{"formula": "BaMn2P2", "sg": "I4/mmm, tetragonal", "xc": "vdW-DF-C09", "remark": "doubtful: it includes the strain energy of another functional's geometry", "E_form [eV per atom]": -0.83}